DFT results

PET-OMat-S (machine-learned potential) gives Au2P3 in C2/m (+4.5% uniaxial strain along [001]) a strain-induced change in total energy of 7.271 meV atom⁻¹ and a uniaxial stress (tension positive) of 2.609 GPa. MACE-MPA-0 (machine-learned potential) predicts that HfTiO4 in Pmn21 (-3.6% biaxial strain in the (010) plane) has a strain-induced change in total energy of 25.47 meV atom⁻¹ and a mean in-plane stress (negative in compression) of -5.103 GPa. DFT (LDA) gives SnPbSeTe in P2$_1$/m, #11 (-1.2% isotropic strain within the (100) plane) (remark: doubtful) a strain-induced change in total energy of 2.744 meV atom⁻¹. GFN1-xTB (tight binding) predicts that GeSi$_3$ in Pmn2$_1$, #31 (+3% isotropic strain within the (010) plane) has a strain-induced change in total energy of 19.30 meV atom⁻¹ and a mean in-plane stress (negative in compression) of 4.330 GPa. PBE+D3(BJ) gives InGaSe$_2$ in R3m, #160 (+1% isotropic strain within the (0001) plane) a strain-induced change in total energy of 1.353 meV atom⁻¹ and a mean in-plane stress (negative in compression) of 0.845 GPa. DFT-r2SCAN gives AgInBi in Imm2, #44 (-2% strain applied along the [010] axis) (remark: doubtful) a strain-induced change in total energy of 0.919 meV atom⁻¹. SevenNet-0 (machine-learned potential) gives MgCuZn in Imma (+1% uniaxial strain along [100]) a strain-induced change in total energy of 0.249 meV atom⁻¹ and a uniaxial stress (tension positive) of 0.510 GPa. rev-vdW-DF2 predicts that FeNbTe$_4$ in Pm, #6 (under biaxial strain of +3% in the (001) plane, other dimensions fixed) (remark: doubtful) has a strain-induced change in total energy of 16.36 meV atom⁻¹.